Simulation summary

Formula, Symmetry, System, Method, Result
orthorhombic Cs2LiAgBrCl3, Pmm2, -, N12, median optical transition energy 9.106 eV
cubic Mg7TiH16, Fm-3m, "neutral Mg vacancy defect (VMg) (site 2 of 2), 24 atoms/cell", LAK, density of electronic states g(E) within roughly 0.4 eV on either side of the Fermi level 0.111 states/eV per atom; net spin magnetic moment per cell 0.666 Bohr magnetons; largest single-site spin moment (m_max) 0.528 Bohr magnetons
hexagonal Cr3N, P6322, -, PBEsol, E_form -0.4 eV atom⁻¹
monoclinic NaTlS2, C2/m, -, PET-MAD-S 1.6 (machine-learned potential), "Hill shear modulus 12.06 GPa; Young's modulus (Voigt–Reuss–Hill average) 33.41 GPa; Poisson's ratio (Voigt–Reuss–Hill average) 0.385; speed of sound (longitudinal, polycrystalline) 3.444 km/s; v_t (polycrystal) 1.487 km/s; Debye temperature from elastic constants 178.0 K"